We ran HSE06 on the (001) surface of ZnAs2 (zinc diarsenide) (P4_32_12, tetragonal) (19.3 Å thin film) and found that its CBM depth below vacuum is 3.30 eV.